First-principles data

| Formula | Space group | Case | Functional | Remark | Result |
|---|---|---|---|---|---|
| LaPt4Ag | F-43m | - | HSE06 | - | average DOS within approximately ±0.4 eV of the Fermi level 0.488 states/eV per atom |
| PdAgF6 | P-1 | Cl substitutional on F (site 1 of 6), 1/36 substitution | SOGGA | doubtful: the average over energy may be far from the value at the Fermi level itself, and can even change the other way | average DOS within approximately ±0.4 eV of the Fermi level 0.567 states/eV per atom |
| TiNb2Ru3 | P4/mmm | - | PBEsol | - | average DOS within approximately ±0.4 eV of the Fermi level 0.895 states/eV per atom |
| CaFe4Al8 | I4/mmm | neutral Fe vacancy defect, 26-atom simulation cell | HSE06 | - | average DOS within approximately ±0.4 eV of the Fermi level 0.304 states/eV per atom; spin polarization near the Fermi level -24.33 %; net spin magnetization integrated over the cell 16.91 μ_B; largest on-site spin moment 2.761 μ_B |